DFT results

When a nitrogen atom occupying a carbon lattice site (N_C) (site 1 of 4) in ordered Ta₀.₆₂₅Nb₀.₃₇₅C (space group R3̄m) (N doping level: 12.5%) is calculated with r2SCAN, the mean density of states in a window of roughly ±0.4 eV centred on EF is 0.322 states/eV per atom.

We ran HISS on the (100) surface of Cs3VO2S2 (space group Imm2) (16.3 Å film) and found that its E_vac − E_VBM is 4.95 eV.

When InAl₃P₃Sb (space group Cm) is calculated with HSE06, the calculated energy band gap is 1.00 eV.

When a neutral sulfur vacancy (V_S) (site 1 of 4) in W₂S₂SeTe (space group P3m1) (relative to the pure elements, supercell of 36 atoms) is calculated with MACE-MPA-0 (machine-learned potential) (remark: doubtful: it includes the strain energy of another functional's geometry), the E_form is 3.04 eV.

We ran r2SCAN on an yttrium atom occupying a zirconium lattice site (Y_Zr) in cubic ZrV₂O₇ (space group Pa3̄) (1 of 4 replaced) and found that its unit-cell parameter a is 9.002 angstrom, its ⟨dNN⟩ (dopant site, 6-fold coordination) is 2.241 angstrom and its atomic volume change ΔΩ/Ω0 is 2.978 %.

When CrNi₂ (space group I4/mmm) is calculated with HSE06, the calculated energy band gap is 0.00 eV.

We ran PBEsol on a CuCdGaS₃(010) slab (space group Cm) (7.7 Å slab) and found that its surface energy σ is 0.44 J/m^2.

When a Sc₂SbBi(010) slab (space group Pbcm) (7.2 Å slab) is calculated with PBEsol, the vacuum work function is 4.63 eV.